First-principles data

formula & system & functional & remark & result \\
\hline
amorphous SiO2 with 4.1 OH per nm² & reaction [C2H3O2]* + Ru(acac)2(CO)2 → [C2H3O2]Ru(acac)2(CO)* + CO (Ru(acac)2(CO)2 = bis(acetylacetonato)dicarbonylruthenium) at a full inhibitor layer of acetic acid (bound by AcOH + OH* → C2H3O2* + H2O; 3.4 per nm²), 1.45 nm² cell & r2SCAN+rVV10 & not checked against measurements; an unconfirmed saddle; crowded by its periodic images; one patch of a glass that a learned potential made; the slab has a lower form & activation barrier from the adsorbed state 2.41 eV \\
Si(111) with one H bonded to every outermost Si atom & etch step (*Si)SiH(OH)2 + H2O(g) → *SiH + SiH(OH)3(g) (H2O breaking the last Si-Si back bond), 1.15 nm² surface cell & HSE06-D3(BJ)//r2SCAN+rVV10 & r2SCAN+rVV10 missed its lab check on barriers & activation energy from the adsorbed state 1.29 eV; transition-state energy vs. reactants at infinite separation 0.88 eV; reverse barrier height referenced to the adsorbed products 1.83 eV \\